Computed values

Gd6FeTe2 (P-62m) by DFT (r2SCAN) -> net magnetic moment μ 5.05 μB per atom
NaNiGe (#198) by DFT (r2SCAN) -> net magnetic moment μ 0.00 μB per atom
Ni2HfO4 (Fd-3m) by r2SCAN+U -> net magnetic moment μ 0.57 μB per atom
Cs2BaI4 (#9) by r2SCAN+rVV10 -> net magnetic moment μ 0.00 μB per atom
lithium molybdenum selenide (#147) by DFT (r2SCAN) -> net magnetic moment μ 0.00 μB per atom
MgBeC (#216) by DFT (PBE) -> net magnetic moment μ 0.00 μB per atom
Y2NiO4 (#139) by DFT (r2SCAN) -> net magnetic moment μ 0.00 μB per atom
Mn2ReN3 (#194) by DFT (PBE) -> net magnetic moment μ 0.00 μB per atom
ferric phosphate (#1) by DFT (r2SCAN) -> net magnetic moment μ 0.00 μB per atom
V15Bi (#202) by DFT (PBEsol) -> net magnetic moment μ 0.00 μB per atom
KAuO2 (P4/mbm) by DFT (r2SCAN) -> net magnetic moment μ 0.00 μB per atom
ZrReB (#189) by DFT (r2SCAN) -> net magnetic moment μ 0.00 μB per atom
CaIn2Te4 (#66) by DFT (r2SCAN) -> net magnetic moment μ 0.00 μB per atom
CrClF (#59) by r2SCAN+rVV10 -> net magnetic moment μ 0.00 μB per atom
CeCuSe2 (#14) by DFT (r2SCAN) -> net magnetic moment μ 0.25 μB per atom
NaPt3B2 (P6/mmm) by DFT (r2SCAN) -> net magnetic moment μ 0.00 μB per atom
NaBiTe2 (R-3m) by r2SCAN+rVV10 -> net magnetic moment μ 0.00 μB per atom
BaCu2O3 (#15) by DFT (r2SCAN) -> net magnetic moment μ 0.00 μB per atom
RbI (Cmcm) by DFT (PBE) -> net magnetic moment μ 0.00 μB per atom
C15 ZrV2 (Fd-3m) by DFT (PBEsol) -> net magnetic moment μ 0.00 μB per atom
cubic rubidium hexaiodostannate by DFT (PBE) -> net magnetic moment μ 0.00 μB per atom
Sc2InGa (#47) by DFT (r2SCAN) -> net magnetic moment μ 0.00 μB per atom
RbSiB (#12) by DFT (PBEsol) -> net magnetic moment μ 0.00 μB per atom
SrFeScO4 (#12) by r2SCAN+U+rVV10 -> net magnetic moment μ 0.00 μB per atom
Mn2O3 (Immm) by DFT (r2SCAN) -> net magnetic moment μ 1.60 μB per atom
Fr2KYCl6 (#164) by r2SCAN0 -> net magnetic moment μ 0.00 μB per atom
ScMnBi2 (#51) by DFT (r2SCAN) -> net magnetic moment μ 1.02 μB per atom
KMn2SbO (#107) by DFT (r2SCAN) -> net magnetic moment μ 0.00 μB per atom
K2NaSb (#194) by HSEsol -> net magnetic moment μ 0.00 μB per atom
strontium chlorate (#43) by DFT (r2SCAN) -> net magnetic moment μ 0.00 μB per atom
Mn6Pt9Zn2Ga2 (#99) by DFT (r2SCAN) -> net magnetic moment μ 0.00 μB per atom
YRuSi (P4/nmm) by DFT (r2SCAN) -> net magnetic moment μ 0.00 μB per atom